{"compound": "Rb11SrK4Zn8Ge8", "space_group": "Cm", "method": "r²SCAN+rVV10", "remark": "doubtful", "largest single-site spin moment (m_max) [μ_B]": 0.015}
{"compound": "MoO₂Cl₂", "system": "F_O (site 2 of 2) in a sheet, on 1 of 8 sublattice sites", "method": "N12", "total spin moment per cell [μ_B]": 1, "largest single-site spin moment (m_max) [μ_B]": 0.366}
{"compound": "SnHf₂S₄Se₂", "space_group": "No. 8", "method": "sX-LDA", "calculated minimum direct band gap [eV]": 1.643, "directionally averaged hole effective mass (harmonic mean) [mₑ]": 0.508}
{"compound": "Nb₂SC MAX phase", "method": "PET-OMat-S (machine-learned potential)", "average volume per atom [Å3/atom]": 14.0}
{"compound": "AgCaGe₂(010) surface", "space_group": "No. 11", "system": "8.5 Å thick film", "method": "HISS", "calculated E_gap [eV]": 0.00}
{"compound": "m-HfO₂", "method": "r²SCAN+D3(BJ)", "E_form [eV atom⁻¹]": -3.84, "experimental value": "formation enthalpy = -1144.7 kJ/mol, or -3.9547 eV/atom (monoclinic, 298 K)"}
{"compound": "U2Cu4As5", "space_group": "I4/mmm", "method": "r2SCAN meta-GGA", "average volume per atom [Å3/atom]": 17.8}
{"compound": "GaNi₂Sc₃(101) surface", "space_group": "No. 123", "system": "12.0 Å thick film", "method": "HSE06 hybrid DFT", "remark": "doubtful: it includes the strain energy of another functional's geometry", "surface formation energy [J m-2]": 1.62}
{"compound": "ZnTi₆As₂(10-10) surface", "space_group": "No. 189", "system": "17.8 Å thick film", "method": "SCAN+rVV10", "electronic DOS in a window of about ±0.2 eV centered on the Fermi energy [states/eV per atom]": 0.930}
{"compound": "ZnV₂N(11-20) surface", "space_group": "No. 166", "system": "8.6 Å thick film", "method": "r2SCAN meta-GGA", "electronic DOS in a window of about ±0.2 eV centered on the Fermi energy [states/eV per atom]": 0.663}
{"compound": "CaHe₂ZrF₆(110) surface", "space_group": "No. 225", "system": "9.0 Å thick film", "method": "r²SCAN+D3(BJ)-ATM", "VBM depth below vacuum [eV]": 8.73}
{"compound": "Hf2ZrC2N", "space_group": "P3m1", "system": "(11-20) surface, 6.5 Å film", "method": "r²SCAN+SOC", "electronic DOS in a window of about ±0.2 eV centered on the Fermi energy [states/eV per atom]": 0.482}
{"compound": "Ir₄PdNiSi₄", "space_group": "No. 12", "method": "r2SCAN meta-GGA", "bulk modulus [GPa]": 227}
{"compound": "Cd₄Mg₂Te₃Se₃", "space_group": "No. 1", "method": "vdW-DF-C09", "calculated E_gap [eV]": 1.05}
{"compound": "B2 AlPd", "system": "Li_Al, on 1 of 16 sublattice sites", "method": "PET-OMat-S (machine-learned potential)", "substitutional energy [eV]": 0.02}
{"compound": "Au₄PtSc₅(101) surface", "space_group": "No. 123", "system": "6.6 Å thick film", "method": "HSE06 hybrid DFT", "electronic DOS in a window of about ±0.2 eV centered on the Fermi energy [states/eV per atom]": 0.473}